Calculated properties

Q: What does GGA-PBEsol give for Na migration by the interstitial mechanism in theta-Al2O3 (C2/m) (path: the lowest for long-range travel along one line, charge +1) (remark: a rival form or path lies close; not checked against measurements)?
A: The ΔP_min, lowest principal value of the transition-state elastic dipole tensor less the orientational average of the ground-state one (P > 0 for expansion) is -1.0 eV, the intermediate principal component of the activation elastic dipole, saddle point minus orientation-averaged ground state (positive if it expands the crystal) is 2.6 eV and the highest principal value of the activation elastic dipole tensor (saddle point minus orientation-averaged ground state, positive for expansion) is 3.5 eV.

Q: What does transition-state theory on ωB97M-V//r2SCAN+rVV10 give for the reaction HfCl4 → HfCl3* + Cl* (dissociative adsorption) on bare GaN(10-10) (0.99 nm² cell) (remark: r2SCAN+rVV10 missed its lab check on barriers)?
A: The log10 of the rate constant in s⁻¹ from the adsorbed state at 100 °C is 8.7, the log10 of the rate constant in s⁻¹ from the adsorbed state at 200 °C is 9.6, the log10 of the rate constant in s⁻¹ from the adsorbed state at 300 °C is 10.2 and the log10 of the rate constant in s⁻¹ from the adsorbed state at 400 °C is 10.6.

Q: What does GGA-PBEsol give for SrAuIn (Pnma) (geometry optimized at the r²SCAN level, axis convention b < a < c)?
A: The Sharvin conductance per unit area through the (111) plane is 0.313 ×10¹⁵ S/m².

Task: estimate the r2SCAN with HSE06 band edges result for Cl_O in zirconium dioxide (Pca2_1) (at the 4a Wyckoff position with 3 Zr + 1 O neighbours, average distance 2.23 Å) (remark: a further charge may be stable; this method missed its lab check).
Answer: most positive stable charge state 1 e and lowest charge state that is stable -1 e

Q: What does HSE06+D3(BJ)//r2SCAN+rVV10 give for Sn_6 on clean MgO(100) (most stable configuration found, no reaction with the surface) (remark: the same calculation in r2SCAN+rVV10 missed its lab check)?
A: The Eb/n relative to isolated gas-phase atoms (positive = bound) is 2.97 eV and the splitting energy into 4-atom + 2-atom adsorbed clusters is 1.49 eV.

Task: estimate the r2SCAN+rVV10//rev-vdW-DF2 result for RhH_ads → Rh_ads + H_ads on the (111) surface of rhodium (remark: the same calculation in rev-vdW-DF2 missed its lab check; the slab's lower magnetic state isn't used).
Answer: reaction barrier measured from the adsorbed reactant 0.26 eV

Q: What does LAK ΔSCF on r2SCAN geometries give for an O atom (of a hydroxyl; neighbours Ga at 1.94 Å (which has 4 O), Zn at 2.08 Å (4 O), In at 2.46 Å (5 O); H at 0.979 Å; 0.98 Å from the defect) at interstitial H (charge -1; as a hydroxyl; nearest metals Ga at 2.4 Å, In at 2.4 Å, Zn at 2.4 Å, In at 2.7 Å and Ga at 3.4 Å) in a-InGaZnO4 model prepared by cooling at 3 K/ps (remark: a learned potential made the glass; metals trap two of the electrons, and in HSE06 such forms are almost never as stable as charge +1; includes a lasting rearrangement of the glass; without the cell's charged background, about 0.2 eV higher per unit of positive charge)?
A: The core-electron binding energy shift ΔCEBE of O 1s from the O mean in the defect-free film is 2.28 eV.

Q: What does RPBE on r2SCAN geometries give for vacancy-mediated migration of Ru in Nb4N3 (I4/mmm) (occupying the Nb lattice site, associated with a missing Nb atom) (remark: not checked against measurements; activation energies built on it missed their lab check)?
A: The Em in the (001) plane is 3.03 eV, the upper bound on the barrier to 3D long-range migration, Em is 3.66 eV and the highest transition-state energy among the impurity hops, referenced to the ground-state impurity–vacancy complex is 2.26 eV.

Q: What does r2SCAN+rVV10 give for monoclinic (P21/c) ZrO2 with Lu on 3.12% of the cation sites and Ta on 3.12% of the cation sites (stress-free, one quasi-random Zr30LuTaO64 cell)?
A: The ⟨Z*⟩ of Lu is 3.89 e, the ⟨Z*⟩ of Zr is 5.31 e, the ⟨Z*⟩ of Ta is 6.29 e and the ⟨Z*⟩ of O is -2.65 e.

Task: estimate the rev-vdW-DF2 result for the surface reaction CHCHCH(ads) → C2H2(ads) + CH(ads) on Ni/Si-terminated NiSi(111) with preadsorbed Si at a coverage of 13.0 nm⁻² (lateral cell area: 1.16 nm²) (remark: not checked against measurements).
Answer: surface reaction energy ΔE, each adsorbate in its own cell 0.19 eV

Q: What does r²SCAN give for an In atom (bonded to 4 O and 1 H; to 5 O without the defect; 1.77 Å from the defect) at an O vacancy holding one H (charge -1; as H on metal; the missing O was bonded to 3 In; nearest metals In at 1.8 Å, In at 1.9 Å, In at 2.1 Å, Ga at 3.5 Å and In at 3.7 Å) in amorphous mixed oxide of indium, gallium and zinc in the atomic proportions 3:1:1 (remark: not checked against measurements; a learned potential made the glass; it may ionize in a larger cell; metals trap two of the electrons, and in HSE06 such forms are almost never as stable as charge +1; without the cell's charged background, about 0.2 eV higher per unit of positive charge; with the core hole its sign may differ)?
A: The In 1s XPS binding energy shift (initial-state approximation) referenced to the mean of all In sites in the defect-free film is 0.36 eV and the initial-state contribution to the In 1s binding energy shift, referenced to the same atom with no defect present is 0.29 eV.

Task: estimate the LAK on r2SCAN geometries result for an O atom (neighbours Zn at 1.97 Å (which has 4 O), Zn at 1.99 Å (5 O), In at 2.21 Å (6 O), In at 2.29 Å (6 O); 2.65 Å from the defect) at interstitial H (charge 0; as H on metal; nearest metals Zn at 1.8 Å, Zn at 1.8 Å, Zn at 2.9 Å, Zn at 3.1 Å and In at 3.6 Å) in amorphous In-Zn oxide (In:Zn = 1:1) (remark: a learned potential made the glass; this form is never the stable one in HSE06).
Answer: local s spin magnetization inside the PAW sphere 0.003 electrons and p-orbital spin population in the atom's PAW sphere 0.071 electrons

Task: estimate the harmonic transition-state theory on RPBE//rev-vdW-DF2 result for the reaction CH3O* → HCHO* + H* on Al-terminated Al3Ti(110).
Answer: log10(kf/s⁻¹) at 200 °C -4.4, log10(kf/s⁻¹) at 300 °C -1.5, log10(kf/s⁻¹) at 400 °C 0.5 and log₁₀(k_−1/s⁻¹), reverse step, per site with θ = 1 for each reacting adsorbate, T = 300 °C 8.9

Task: estimate the r²SCAN result for V3B2 (P4/mbm) (remark: not checked against measurements).
Answer: fraction of the Fermi surface area on open sheets 79 % and fraction of the total Fermi surface area in closed hole pockets 19 %

Task: estimate the PBE0-D3(BJ)//ωB97X-D3(BJ) result for an intermediate complex in the ligand exchange Ti(CH3)Cl3 + AlH3 → TiHCl3 + AlH2(CH3) in the gas phase (S = 0, new bonds formed and old bonds not yet broken) (remark: not checked against measurements).
Answer: enthalpy change from the free reactants at 298 K -54.5 kJ/mol

Task: estimate the r2SCAN on r2SCAN+rVV10 geometries result for a Hf atom (bonded to 4 Br, and to 4 Mo of the surface) of intact adsorbed HfBr4 on clean Mo(110) (coverage = 0.89/nm2) (remark: partly dissociated, with a bond stretched by over 18%).
Answer: Bader atomic charge q(Hf) in the electronic ground state 1.46 e, Hf Bader charge (core-hole state, incl. hole charge) 0.97 e and gain in QTAIM electron population of the adsorbate due to the core hole (exaggerates the charge transfer) 1.34

Q: What does RPBE on r2SCAN+rVV10 geometries give for single tungsten adatom on a suspended hexagonal SiO2 bilayer without defects (remark: the same calculation in r2SCAN+rVV10 missed its lab check; a lower site may be missing)?
A: The −ΔE_ads at the most stable site, relative to the free atom is 0.67 eV.

Task: estimate the HSE result for interstitial O near the interface of orthorhombic HfO2(100) on amorphous SiO2 (6.2 Å into the amorphous SiO2 from interface 2, bonded to 2 Si at charge 0, bonded to 2 Si at charge -2) (remark: one site in one model; the defect moves or rebonds away from this site; its depth differs with its charge; this method missed its lab check).
Answer: isotropic part of the 17O hyperfine tensor at the atom with the largest spin, charge state -1 -45.9 MHz

Q: What does ωB97M-V//ωB97X-D3(BJ) give for the gas-phase dissociation RhMeF⁺ → RhF⁺ + CH3 (remark: not checked against measurements)?
A: The E_diss at 0 K is 2.32 eV.

Q: What does LAK on r2SCAN geometries give for a Zn atom (bonded to 4 O; 3.39 Å from the defect) at an O vacancy holding one H (charge -1; as H on metal; the missing O was bonded to 4 In; nearest metals In at 1.7 Å, In at 2.2 Å, In at 2.3 Å, In at 2.6 Å and In at 3.7 Å) in amorphous mixed oxide of indium, gallium and zinc in the atomic proportions 5:1:6 (remark: such values missed their lab check; a learned potential made the glass; it may ionize in a larger cell; metals trap two of the electrons, and in HSE06 such forms are almost never as stable as charge +1)?
A: The C_Q (e²qQ/h) of ⁶⁷Zn is 13.8 MHz.

Task: estimate the ωB97M(2)//PBE0-D3(BJ) result for the gas-phase reaction Hf(NMe2)(OiPr)3 → Hf(OiPr)3 + NMe2 (remark: not checked against measurements).
Answer: bond dissociation energy at 298 K (as an enthalpy) 381.4 kJ/mol

Task: estimate the ωB97X-D3(BJ) result for gaseous VO(OiPr)2⁻ (triplet, anion of: diisopropoxooxovanadium).
Answer: shortest central atom–ligand distance d(V–O) 1.628 angstrom, longest V–O distance from the central atom to a ligand 1.909 angstrom, smallest ∠(O–V–O) 114 degrees and maximum O–V–O valence angle 123 degrees

Task: estimate the r2SCAN+rVV10 result for hydroxylated β-Ga2O3(010), with 5.8 terminal OH and 5.8 bridging OH per nm², after adsorbing 2.9 HCl per nm² (1.37 nm² cell) (remark: from a provisional projection).
Answer: avg. ICOHP (Ga–O back bonds, intact), before modification, surface Ga binding 1 added Cl -5.05 eV and post-modification mean ICOHP of surviving back bonds to O at surface Ga bonded to 1 added Cl -4.88 eV

Q: What does a mean-field microkinetic model on RPBE//rev-vdW-DF2 (worse than guessing on published processes) give for the MoSi2 film grown by thermal ALD from sequential Mo(C6H6)2 and SiH3N(CH3)2 exposures, in that order, on Si-terminated tetragonal-phase MoSi2(112) (doses: 10 Pa for 2 s then 100 Pa for 10 s, with 5 s purges) (remark: this model missed its lab check; the model has no sink for the precursor's carbon, so any that stays limits growth; saturation is unsure, as dense layers rebuild the surface; no growth of MoSi2; that may be false, as this functional puts deposition too far uphill)?
A: The net Mo atom uptake per ALD cycle at 400 °C is 0.00 atoms/nm² and the net Si atom uptake per ALD cycle at 400 °C is 0.00 atoms/nm².